Task: estimate the DFT-r2SCAN result for Ag3Sc3Se8Zr (R-3m, No. 166).
Answer: field gradient Vzz (Ag) -1.55 ×10²¹ V/m², field gradient's asymmetry (Ag) 0.24, field gradient Vzz (Sc) 0.198 ×10²¹ V/m², field gradient's asymmetry (Sc) 0.89, quadrupole coupling size (Sc) 1.05 MHz and highest NQR line (Sc) 0.206 MHz

Q: What does DFT-r2SCAN give for In2La (P6/mmm, No. 191)?
A: The absorption of a small sphere in water (400 to 700 nm) is 17 μm²/μm³ and the absorption of a small sphere in water (700 to 1350 nm) is 4.5 μm²/μm³.

Task: estimate the DFT-r2SCAN result for AsAuOS (P21, No. 4).
Answer: electrons per atom (filled shells, O 2p) 4.8, band centre from the valence band top (filled shells, O 2p) -4.11 eV, electrons per atom (filled shells, S 3p) 4.5 and band centre from the valence band top (filled shells, S 3p) -3.30 eV

Q: What does DFT-r2SCAN give for Ce3Rh3Si2 (Pnma)?
A: The electrons per atom (filled shells, Si 3p) is 2.7 and the band centre from the Fermi level (filled shells, Si 3p) is -3.10 eV.

Task: estimate the r²SCAN+U result for GaNi2O4 (Fd-3m, No. 227).
Answer: site moments (Ni) 1.48 μB

Q: What does DFT-r2SCAN give for AuGa2Pd (C2/m, No. 12)?
A: The plasma frequency is 7.55 eV, the rms Fermi velocity is 10.3 ×10⁵ m/s, the resistivity times mean free path is 9.47 ×10⁻¹⁶ Ω m², the lowest plasma frequency is 5.73 eV, the highest plasma frequency is 8.94 eV and the resistivity times mean free path along best axis is 6.95 ×10⁻¹⁶ Ω m².

Q: What does DFT-r2SCAN give for Ca3FN3Si (C2/c, No. 15)?
A: The nearest neighbours (Si–N) is 1.71 Å, the nearest neighbours (Ca–N) is 2.32 Å and the nearest neighbours (Ca–F) is 2.33 Å.

Task: estimate the DFT-r2SCAN result for GeO2 (C2/m, No. 12).
Answer: nearest neighbours (Ge–O) 1.88 Å

Q: What does r²SCAN+rVV10 give for C18H32N8O2 (P-1)?
A: The gap slope with pressure is -40.4 meV/GPa, the calculated gap slope with log volume is 0.54 eV, the calculated least direct gap slope with log volume is 0.52 eV and the hydrostatic bulk modulus is 13.4 GPa.

Q: What does DFT-r2SCAN give for ErMn12 (I-4m2, No. 119)?
A: The reflectance (450 nm) is 46 %, the reflectance (550 nm) is 46 %, the reflectance (633 nm) is 49 % and the reflectance (650 nm) is 50 %.

Q: What does DFT-r2SCAN give for Ga12NiY2 (P4/nbm, No. 125)?
A: The formation energy is -0.40 eV/atom.

Q: What does r²SCAN+U give for RbPu2F8 (C2/m)?
A: The calculated band gap is 0.00 eV.

Q: What does r²SCAN+rVV10 give for C33H20 (I-4, No. 82)?
A: The electron density of states mass is 6.1 m_e, the effective density of conduction states at 300 K is 3.8e+20 per cm³, the distance to the next conduction band is 0.18 eV, the hole mass is 5.1 m_e, the hole density of states mass is 15 m_e and the effective density of valence states at 300 K is 1.5e+21 per cm³.

Task: estimate the r²SCAN+U result for NiPtF6 (Fm-3m).
Answer: sizes of spin moments (with spin-orbit coupling, Ni) 1.74 μB

Task: estimate the DFT-r2SCAN result for AcNbO4 (I41/a, No. 88).
Answer: formation energy -3.42 eV/atom

Q: What does DFT-r2SCAN give for Sr2NdCu2NbO8 (I4/mcm)?
A: The hole mass (in the ab plane) is 0.43 m_e.